First-principles data

RuPt9Pd2 (P4/mmm) | TM | N(E) within ~0.4 eV of EF: 1.445 states/eV per atom
ferroelectric orthorhombic HfO2(110) surface, 3.6 Å thick layer | HISS | calculated energy gap: 6.4 eV; vs experiment: bulk HfO2 (monoclinic, P21/c): band gap = 5.8 eV